HSE06 on r2SCAN geometries predicts that an In atom (bonded to 6 O; 2.52 Å from the defect) at interstitial H (charge -1; as a hydroxyl; nearest metals Ga at 2.4 Å, In at 2.5 Å, Zn at 2.5 Å, In at 2.8 Å and In at 2.8 Å) in InGaZnO4 (amorphous, quench rate = 270 K/ps) (remark: such values missed their lab check, which had only other elements; a learned potential made the glass; metals trap two of the electrons, and in HSE06 such forms are almost never as stable as charge +1; includes a lasting rearrangement of the glass) has an indium-115 quadrupolar coupling C_Q of -142 MHz.